Calculated properties

We ran HSE06 hybrid DFT on MnPtNi$_{4}$ (Cmmm) (uniaxial strain ∥ [100]: -0.75%) and found that its net magnetization is 1.3 μ_B/atom. When ZrOHI (R-3m) (at 4 GPa) is calculated with r²SCAN+D3(BJ), the atomic volume is 15 Å³/atom. When SrInBi (P3m1) is calculated with WC, the atomic volume is 34 Å³/atom. We ran SevenNet-l3i5 (machine-learned potential) on SrAu$_{2}$AgAl$_{2}$ (P-3m1) and found that its C44 is 17.49 GPa, its ν$_{H}$ is 0.365, its longitudinal acoustic velocity (polycrystalline average) is 3.223 km s⁻¹, its speed of sound (shear waves, polycrystal) is 1.485 km s⁻¹ and its θ$_{D}$^el is 178.9 K. We ran HSE06 hybrid DFT on MgHg$_{3}$S$_{2}$Te$_{2}$ (R3m) ((0001) in-plane biaxial strain of -1%) and found that its strain energy E$_{s}$ is 1.583 meV/atom and its half-trace of the in-plane stress tensor (compression negative) is -0.850 GPa. We ran HSE06 hybrid DFT on NaHgSbS$_{4}$ (I-4) and found that its calculated bandgap is 2.7 eV. When Ba$_{2}$LaNbO$_{6}$ (C2/m) (uniaxial strain ∥ [010]: -1%) is calculated with DFT (PBEsol) (remark: without LO-TO splitting), the top zone-centre optical mode is 755 cm^-1. When MnWV$_{4}$ (F-43m) is calculated with HSE06 hybrid DFT, the atomic volume is 14 Å³/atom. We ran DFT-LDA on Rb2PdH6 (Fm-3m) (remark: doubtful) and found that its directionally averaged hole effective mass (harmonic mean) is 1.808 m0. We ran r²SCAN+rVV10 on Mo$_{3}$Ni (Cmmm) and found that its electronic DOS in a window of about ±0.2 eV centered on the Fermi energy is 0.775 states/eV per atom, its ⟨v$_{F}$⟩ is 4.719 10⁵ m/s, its Drude plasma energy ħω_p averaged over directions is 6.755 eV and its (ρλ)_avg over directions is 6.743 10⁻¹⁶ Ω m². When LaAlGe (P-6m2) is calculated with DFT-LDA, the ΔE$_{f}$ is -0.7 eV atom⁻¹. We ran DFT (PBEsol) on PtAu$_{2}$Zn$_{3}$ (P4/mmm) (in the NiAu$_{2}$Zn$_{3}$ lattice) and found that its electronic DOS in a window of about ±0.2 eV centered on the Fermi energy is 0.313 states/eV per atom. We ran r2SCAN meta-GGA on LaS2 (P21/c) (on the lattice of LaSe2) and found that its calculated E$_{g}$ (direct) is 1.795 eV. When Y$_{4}$SiGeS$_{2}$ (I-4m2) is calculated with HSE06 hybrid DFT, the atomic volume is 23 Å³/atom. We ran B3LYP on stannite Cu$_{2}$ZnSiTe$_{4}$ (uniaxial strain ∥ [110]: +0.75%) and found that its atomic volume is 29 Å³/atom. We ran DFT-LDA on AlB$_{2}$N$_{3}$ (I-4m2) and found that its atomic volume is 7 Å³/atom. We ran HSE06 hybrid DFT on NiB$_{4}$ (R-3m) and found that its ΔE$_{f}$ is 0.0 eV atom⁻¹. When ordered W$_{0.25}$Mo$_{0.75}$ (Immm) (in the TiMo$_{3}$ lattice) is calculated with PET-MAD-S 1.6 (machine-learned potential) (remark: without LO-TO splitting), the top zone-centre optical mode is 226 cm^-1. When Cu2GeSeTe2 (Cmc21) is calculated with BEEF-vdW, the electronic DOS in a window of about ±0.4 eV centered on the Fermi energy is 0.285 states/eV per atom. When Na$_{2}$InAlS$_{4}$ (I-4) is calculated with r²SCAN+SOC, the directionally averaged hole effective mass (harmonic mean) is 0.813 m0. When BaMgAu$_{2}$In$_{2}$ (P-3m1) is calculated with r2SCAN meta-GGA (remark: without LO-TO splitting), the top zone-centre optical mode is 185 cm^-1. We ran MACE-MPA-0 (machine-learned potential) on Ga$_{7}$P$_{2}$N$_{4}$Sb (R3m) and found that its ΔE$_{f}$ is -0.2 eV atom⁻¹. When φ-AgIn$_{2}$ (at 1 GPa) is calculated with HSE06 hybrid DFT, the calculated bandgap is 0.0 eV. Measurements on AgIn2 (C16, I4/mcm) at ambient pressure find a band gap of 0 eV (a metal, no gap). When B3 MgS is calculated with r2SCAN meta-GGA, the calculated bandgap is 4.2 eV. We ran r2SCAN meta-GGA on Li2TiO3 (Cmmm) and found that its calculated bandgap is 2.5 eV. When ScPdSi (P-62m) is calculated with vdW-DF3-opt2, the electronic DOS in a window of about ±0.2 eV centered on the Fermi energy is 0.570 states/eV per atom. We ran DFT-LDA on Sc2RuNi (Fm-3m) and found that its ΔE$_{f}$ is -0.6 eV atom⁻¹. When TlIrTe$_{2}$ (P-3m1) (in the KIrTe$_{2}$ lattice) is calculated with SG4, the calculated bandgap is 0.0 eV. When InGa4P2As3 (R3m) is calculated with r2SCAN meta-GGA, the electron effective mass m* is 0.07 m0. We ran DFT (PBEsol) on Ga$_{2}$BAs$_{3}$ (I-4m2) ((001) in-plane biaxial strain of +1.5%) and found that its calculated E$_{g}$ (direct) is 0.498 eV. We ran MACE-MPA-0+D3(BJ) (machine-learned potential) on RbCdIrBr$_{5}$Cl (P1) and found that its compression modulus is 14 GPa. We ran HSE06 hybrid DFT on ZnTlAlSeTe$_{3}$ (P1) and found that its calculated E$_{g}$ (direct) is 1.265 eV.